Calculated properties

Task: estimate the LC-ωPBE-D3(BJ)/SMD//B3LYP-D4 with no outer waters and a literature proton hydration energy result for [TaCl2(OH)4]⁻ = [TaOCl2(OH)3]²⁻ + H⁺ (aqueous) (remark: the same calculation in ωB97M-V/SMD missed its lab check; the method's mean absolute error on like measurements is 4.1 log units).
Answer: pKa at 25 °C 7.7